{"compound": "CdNiCl4", "space_group": "C2/m", "method": "r2SCAN+U+rVV10 shifted to the HSE06 gap", "long-wavelength refractive index": 1.87, "high-frequency dielectric constant ε_∞": 3.51, "real refractive index (589 nm)": 1.91, "static electronic birefringence": 0.060, "optical birefringence at 589 nm": 0.065, "Abbe's number": 35}
{"compound": "Y4Ir2In5", "space_group": "P2/m", "method": "DFT-r2SCAN", "remark": "metallic, and in good metals electrons carry most of the heat", "Pugh ratio (K/G)": 2.14, "longitudinal speed of sound [km/s]": 3.75, "sound velocity v_T (shear mode) [km/s]": 2.01, "v_m [km/s]": 2.24, "Debye temp. [K]": 231, "minimal lattice thermal conductivity (k_min) [W/mK]": 0.52}
{"compound": "TlBa2O3Br", "space_group": "P4/nmm", "method": "DFT-r2SCAN", "average QTAIM charge of Tl [e]": 1.48, "average QTAIM charge of Ba [e]": 1.56, "average QTAIM charge of Br [e]": -0.76, "average QTAIM charge of O [e]": -1.28}
{"compound": "tetragonal LaCu3Si", "space_group": "I4mm, tetragonal", "method": "DFT-r2SCAN", "real part of the dielectric function at 633 nm": -7.5, "ε_2 at 633 nm": 15}
{"compound": "orthorhombic LuCoSn", "space_group": "Pnma, orthorhombic", "method": "DFT-r2SCAN", "magnetic moment [μB/atom]": 0.0}
{"compound": "monoclinic RbKHgBr4", "space_group": "P2_1/m, monoclinic", "method": "r2SCAN+rVV10", "hole effective mass along b [m_e]": 0.42, "[10−1] hole mass [m_e]": 24, "hole effective mass along a direction 12° from [101] [m_e]": 37}
{"compound": "Ba5PtAs2O", "space_group": "Cmc21", "method": "r2SCAN with spin–orbit coupling", "valence-band spin splitting [meV]": 0.00, "spin splitting of the conduction band [meV]": 14}
{"compound": "tetragonal Sc4Pd5Al", "space_group": "P4/mmm, tetragonal", "method": "DFT-r2SCAN", "PDOS(E_F) of scandium 3d orbitals per eV per atom of Sc": 0.65, "PDOS(E_F) of palladium 4d orbitals per eV per atom of Pd": 0.19, "PDOS(E_F) of aluminum 3p orbitals per eV per atom of Al": 0.41}